First-principles data

RuFe2Pt in P4/mmm, +0.5% biaxial strain in the (001) plane by GGA-PBEsol → magnetization M 0.00 Bohr magnetons per atom
GeTe, 2D slab, isotropic in-plane strain of +1% by WC → electron affinity 3.46 eV
IrSi in P213 by GGA-PBEsol → unit-cell edge length a 4.729 Å, theoretical density 13.84 g/cm³, nearest-neighbor distance averaged over all atoms 2.468 Å; vs experiment: IrSi (Pnma): density 13.1 g/cm³
HgInGaSe4 in Aem2 by GGA-PBEsol (remark: doubtful: the gap is so narrow that the bands may be inverted) → hole effective mass (harmonic mean over directions) 0.570 mₑ
Ga2InAs3 in P63mc, No. 186 by SevenNet-l3i5 (machine-learned potential) → C44 23.54 GPa, Poisson's ratio νH in the Hill approximation 0.284, HV (empirical estimate) 3.956 GPa, polycrystalline longitudinal elastic wave velocity vl 4.111 km/s, isotropic aggregate VS 2.259 km/s, Debye temperature derived from elastic moduli 253.6 K
Al2GaInN4 in I-4, No. 82, pressure: 10 GPa by GGA-PBEsol → static dielectric constant ε0 9.5
GaS, 2D slab by GGA-PBE → nearest-neighbor distance averaged over all atoms 2.372 Å, thickness d from the bottommost to the topmost atom 4.670 Å, unit-cell edge length a 3.643 Å, mean S-site bond distance (CN = 3) 2.372 Å
Ga4P2AsSb in P-42m, No. 111 by GGA-PBEsol → E_f -0.26 eV atom⁻¹